DFT results

DFT-PBEsol run on Pd₃CuNi₂Co₂ (Pmm2, orthorhombic) (remark: doubtful: it includes the strain energy of another functional's geometry) finished: energy of mixing ΔE_mix (reference states: CoNiCu₂ and CoNiPd₂, both in space group Pmm2) = -22.36 meV/atom